{"compound": "LaAgAuAl2", "space_group": "I-4m2", "method": "r2SCAN meta-GGA", "rigidity modulus [GPa]": 34.6, "elastic modulus [GPa]": 91.9, "Poisson ratio (ν)": 0.33, "theoretical density [g cm⁻³]": 7.78, "hydrostatic bulk modulus [GPa]": 89.3, "universal anisotropy index A^U": 0.31}
{"compound": "La2AgCuO2Te2", "space_group": "P-4m2, tetragonal", "method": "r2SCAN + spin-orbit coupling", "E_g (r2SCAN+SOC) [eV]": 1.68}
{"compound": "SrUBr6", "space_group": "C2/c", "method": "HSE06 hybrid DFT", "computed band gap [eV]": 3.08}
{"compound": "BaGa2AlGe", "space_group": "Imm2", "method": "r2SCAN meta-GGA", "remark": "metallic, and in good metals electrons carry most of the heat", "Pugh's ratio B/G": 1.72, "longitudinal sound velocity [km/s]": 4.17, "transverse speed of sound [km/s]": 2.39, "v_m [km/s]": 2.65, "Debye temperature (Θ_D) [K]": 279, "minimum lattice thermal conductivity [W/m-K]": 0.62}